Simulation summary

DD-PBE0 on HSE06 geometries predicts that an interstitial Fe atom adjacent to substitutional Ga in silicon-I (charge 0, spin 3/2, about C3v symmetry, nucleus: Si with 4 Si at 2.34 to 2.36 Å, 4.79 Å from the atom with the most spin, mean of 3 alike) (remark: the isotropic part lacks core polarization) has an isotropic HFCC of ²⁹Si of 2.69 MHz and an axial spin-dipolar term b of the ²⁹Si A-tensor (A∥ = a_iso + 2b) of -0.41 MHz.
r2SCAN on HSE06 geometries predicts that an interstitial O atom adjacent to an Al substitutional on Si in beta-silicon nitride (charge 0, spin 1/2, about C1 symmetry, nucleus: Si with 4 N at 1.72 to 1.74 Å, 3.07 Å from the atom with the most spin) (remark: the isotropic part lacks core polarization) has an isotropic HFCC of ²⁹Si of 13.0 MHz and an axial spin-dipolar term b of the ²⁹Si A-tensor (A∥ = a_iso + 2b) of -0.28 MHz.
DD-PBE0 on HSE06 geometries predicts that an interstitial Ta atom in 4H-silicon carbide (4H polytype, charge 0, spin 1/2, about C3v symmetry, nucleus: Si with 4 C at 1.78 to 2.01 Å and 1 Ta at 2.25 Å, 2.25 Å from the atom with the most spin, mean of 3 alike) (remark: the isotropic part lacks core polarization) has an isotropic HFCC of ²⁹Si of 9.12 MHz and an axial spin-dipolar term b of the ²⁹Si A-tensor (A∥ = a_iso + 2b) of -1.86 MHz.
DD-PBE0 on HSE06 geometries gives a Zn substitutional on Si in α-quartz silica (#154) (charge -1, spin 1/2, about C2 symmetry, nucleus: Si with 4 O at 1.59 to 1.63 Å, 1.59 Å from the atom with the most spin, mean of 2 alike) (remark: the isotropic part lacks core polarization) an isotropic HFCC of ²⁹Si of 9.69 MHz and an axial spin-dipolar term b of the ²⁹Si A-tensor (A∥ = a_iso + 2b) of -0.77 MHz.
DD-PBE0 on HSE06 geometries gives Cu on Si's site in Si2N2O (Cmc21) (charge +1, spin 2, about C1 symmetry, nucleus: Si with 1 O at 1.61 Å and 3 N at 1.71 to 1.74 Å, 3.19 Å from the atom with the most spin) (remark: the isotropic part lacks core polarization) an isotropic HFCC of ²⁹Si of 8.44 MHz and an axial spin-dipolar term b of the ²⁹Si A-tensor (A∥ = a_iso + 2b) of 0.10 MHz.
r2SCAN on HSE06 geometries gives a Hf-site vacancy in hafnon (hafnium silicate) (charge -1, spin 1/2, about C1 symmetry, nucleus: Si with 4 O at 1.63 Å, 3.45 Å from the atom with the most spin) (remark: this charge is never the stable one; the isotropic part lacks core polarization) an isotropic HFCC of ²⁹Si of 1.49 MHz and an axial spin-dipolar term b of the ²⁹Si A-tensor (A∥ = a_iso + 2b) of -0.35 MHz.
PBEsol on HSE06 geometries predicts that a Si-site vacancy adjacent to a P substitutional on Ge in zinc blende SiGe (an ordered alloy, charge -1, spin 1, about C3v symmetry, nucleus: Si with 4 Ge at 2.40 to 2.41 Å, 6.23 Å from the atom with the most spin, mean of 6 alike) (remark: the ground state is unsure; the isotropic part lacks core polarization) has an isotropic HFCC of ²⁹Si of -5.42 MHz and an axial spin-dipolar term b of the ²⁹Si A-tensor (A∥ = a_iso + 2b) of -1.08 MHz.